First-principles data

short-circuited capacitor of tetragonal P4mm PbTiO$_{3}$ (001) between a SrO-terminated SrRuO$_{3}$(001) bottom electrode and an Ir(001) top electrode, 17 cation planes thick, ending in TiO2, cubic perovskite SrRuO3 and fcc Ir strained to fit the film, abrupt single-domain model, polarized away from the top interface, reached by spontaneous reversal from the opposite polarity, planes counted from the interface that the polarization points away from | r²SCAN+rVV10 (remark: not checked against measurements) | g(E$_{F}$) for cation layer 1 0.14 per eV per cation | g(E$_{F}$) for cation layer 2 0.0050 per eV per cation | g(E$_{F}$) for cation layer 3 0.0045 per eV per cation | g(E$_{F}$) for cation layer 4 0.00030 per eV per cation | g(E$_{F}$) for cation layer 5 0.00018 per eV per cation | g(E$_{F}$) for cation layer 6 2.6e-05 per eV per cation
non-crystalline In-Ga oxide of metal composition In:Ga = 2:1, O atom (neighbours Ga at 1.89 Å (which has 4 O), In at 2.25 Å (6 O), In at 2.26 Å (6 O), In at 2.36 Å (6 O)), defect-free, melt-quenched sample 8 | r²SCAN ΔSCF (remark: not checked against measurements; a learned potential made the glass) | O 1s XPS binding energy shift vs. the mean over O atoms in the defect-free film 0.02 eV
corundum (aluminum(III) oxide), Zn–Mg complex (Zn$_\text{Al}$–Mg$_\text{Al}$), charge 0, spin 1, about C1 symmetry, nucleus: O with 2 Al at 1.84 to 1.93 Å, 1 Mg at 1.99 Å and 1 Zn at 2.24 Å, with the most spin | HSE06 | ¹⁷O isotropic hyperfine coupling constant -18.8 MHz | ¹⁷O anisotropic HFCC A$_{aniso}$ (A∥ = A$_{iso}$ + 2A_aniso) -52.9 MHz | ¹⁷O quadrupolar coupling constant C$_{Q}$ -12.4 MHz | η$_{EFG}$ 0.07 | net unpaired spin inside the atomic Voronoi polyhedron 0.663 electrons | site-projected net spin of s character (PAW sphere) 0.010 electrons
amorphous HfO$_{2}$ surface at a coverage of 6.7 F atoms per nm², N atom (bonded to N) of intact adsorbed N2, adsorption density 0.84 nm⁻² | r²SCAN+rVV10 (remark: one small patch, and a learned potential made the glass; the surface is metastable, as it has a lower form) | bond distance R(N–N) 1.09 angstrom | height relative to the topmost heavy atom of the surface before adsorption 0.9 angstrom
gallium aluminum antimonide GaAlSb$_{2}$ in P-4m2, Pt replacing Al (Pt$_\text{Al}$), chemically ordered alloy | HSE06 (remark: a charge may not be stable) | spectral width of the emission at room temperature (e⁻ capture, initial q = 0) 0.21 eV
boron nitride, B PKA, hexagonal BN structure, atom with 3 N neighbours, 192 atoms at 0 K, lattice from r2SCAN+rVV10, recoil direction [-1 0.31 0.69 0.57] (47° from a bond), passing 0.8 Å from the N atom 4.0 Å along the path | r²SCAN molecular dynamics (remark: not checked against measurements) | threshold displacement energy for any permanent damage 41.0 eV | TDE for Frenkel pair production (PKA or any other atom) 41.0 eV
zinc-blende cadmium(II) telluride in F-43m, Sn replacing Cd (Sn$_\text{Cd}$), lowest-energy structure taken separately for each charge | DD-r²SCAN (remark: not checked against measurements) | one third of the trace of the isotropic elastic dipole tensor, Tr(P)/3, in the 0 charge state (positive if the defect expands the lattice) 5.3 eV
interstitial O near the interface of amorphous Al2O3 on bixbyite In2O3(001), 2.7 Å into the amorphous Al2O3 from interface 2, bonded to 1 Al + 1 In + 1 O at charge +2, bonded to 2 Al + 2 In at charge -2 | TASK (remark: one site in one model; not converged with the cell's size; its depth differs with its charge; the same calculation in HSE06 missed its lab check) | U_eff (q = +1) -0.36 eV